wurtzite AlN (space group P63mc), Ga on Al's site by DD-RSH-CAM -> distance from the Ga atom to its nearest neighbour, N (charge 0) 1.94 Å, displacement of the Ga atom from the lattice site (charge 0) 0.00 Å
tritantalum pentanitride (space group #63), gallium-for-tantalum substitution, occupying 8f with 6 N neighbours at an average 2.09 Å by DD-RSH-CAM (remark: this charge state isn't settled) -> distance from the Ga atom to its nearest neighbour, N (charge +2) 1.95 Å, displacement of the Ga atom from the lattice site (charge +2) 0.27 Å, distance from the Ga atom to its nearest neighbour, N (charge +1) 1.94 Å, displacement of the Ga atom from the lattice site (charge +1) 0.27 Å, distance from the Ga atom to its nearest neighbour, N (charge -2) 1.92 Å, displacement of the Ga atom from the lattice site (charge -2) 0.10 Å